[r2SCAN+rVV10] Al2TiTe5 (P-1, triclinic): calculated density = 4.78 g/cm3, decomposition energy (negative if stable) = 16 meV per atom, E_coh per atom = 3.74 eV atom⁻¹, density of states at the Fermi energy = 0.16 per eV per atom
[r2SCAN] orthorhombic bismuth vanadium tetraoxide: calculated density = 6.74 g/cm3, decomposition energy (negative if stable) = 8 meV per atom, E_coh per atom = 5.16 eV atom⁻¹; vs expt.: density = 6.57 g/cm³ (pucherite, calculated from X-ray cell)
[r2SCAN] NbSnSb (Fmmm, orthorhombic): calculated density = 8.34 g/cm3, decomposition energy (negative if stable) = 36 meV per atom, E_coh per atom = 4.28 eV atom⁻¹, density of states at the Fermi energy = 0.31 per eV per atom
[r2SCAN] Ti2RuO6 (P-31m): calculated density = 5.27 g/cm3, decomposition energy (negative if stable) = 129 meV per atom, E_coh per atom = 6.12 eV atom⁻¹